Simulation summary

MnAl (manganese aluminum) in P4/mmm, No. 123, spins parallel | PBEsol+SOC | DOS within ~0.4 eV of EF 0.594 states/eV per atom | largest single-site spin moment (m_max) 2.269 μ_B | highest atom-resolved orbital moment mL in absolute value 0.029 μ_B; vs experimental value: MnAl (τ, P4/mmm): ordered moment 1.94 μB (for Mn)
Ca2Fe2N3 in C2/m, No. 12 | DFT (r2SCAN) | DOS within ~0.2 eV of EF 0.627 states/eV per atom
C5H4N2O2 in P21/m | HSE06+D3 (remark: doubtful) | reciprocal of the direction-averaged inverse hole effective mass 6.656 m0
Cs2Sr2STe2 in C2/m, No. 12 | hybrid DFT (HSE06) | volume per atom 47.4 A^3/atom